Calculated properties

At the ωB97X-D3(BJ) level, the gas-phase conversion of RhCl3 to Rh(SiHCl2)Cl2 via silylation by SiH2Cl2 with release of HCl (remark: a ground state's spin is unsure) shows a R_Rh–Cl (reacting bond in reactant 1) of 2.16 angstrom, a Mayer bond order of the reacting Rh-Cl bond in the first reactant of 1.09 and a Hirshfeld atomic charge on rhodium in reactant 1 of 0.47 e.